DFT results

[HSE06+D4] trigonal ordered GaAs₀.₅Sb₀.₅ [P3m1, no. 156], (112̄0)-oriented surface, 6.3 Å film: calculated min. direct gap = 1.565 eV [measured: bulk GaAs0.5Sb0.5 (alloy, F-43m): band gap = 0.81 eV]
[r²SCAN] SiCO4 [C2221], B substituting for C, 1 in 4: total magnetization of the cell = 1 Bohr magnetons, largest atomic spin magnetic moment = 0.161 Bohr magnetons
[r2SCAN+rVV10] orthorhombic In₃PAsSb [Imm2, no. 44], (100)-oriented surface, 8.7 Å film: surface energy per unit area = 0.64 J/m^2
[LDA] PtSnSe₄, freestanding sheet (remark: doubtful: it includes the strain energy of another functional's geometry): formation enthalpy = -0.31 eV per atom
[PBE] PtTiSi₂, (010) thin film, about 9 Å thick (on the ordered crystal's own axes), with Ge for the outermost Si: calculated electronic band gap = 0.00 eV
[PET-OMat-S (machine-learned potential)] orthorhombic ZnSiH₆ [Imma, no. 74], neutral silicon vacancy (V(Si)), 32-atom cell, from the pure elements: formation energy E_f = -0.37 eV
[revPBE+D3] orthorhombic distrontium germanide [Pnma, no. 62], (010)-oriented surface, 10.2 Å film (remark: doubtful: it includes the strain energy of another functional's geometry): surface energy per unit area = 0.85 J/m^2
[revTPSS] Ti2WMoAl12 [I4/mmm], neutral Al vacancy (next to 8 Al and 4 Ti), 32-atom cell: DOS within ~0.4 eV of EF = 0.376 states/eV per atom
[PBEsol] HfO2, (001) film, about 8 Å thick, with Ge for the outermost Hf: calculated electronic band gap = 2.57 eV
[PET-MAD-S 1.6+D3(BJ) (machine-learned potential)] orthorhombic silicon diphosphide [Pbam, no. 55], freestanding sheet, 2 layers: cleavage energy = 0.34 J/m^2
[PW91] hexagonal SnMo₃ [P6₃/mmc, no. 194], (0001)-oriented surface, 4.7 Å film: work function Φ = 4.89 eV
[r2SCAN+D3(BJ)] B4 magnesium selenide, (112̄0)-oriented surface, 6.3 Å film: valence band maximum below the vacuum level = 6.30 eV